Calculated properties

Task: estimate the HSE06 result for Ca3Mg5C16 [Fmmm, No. 69].
Answer: mean nearest-neighbour (NN) distance of calcium for a coordination number of 2 2.512 Å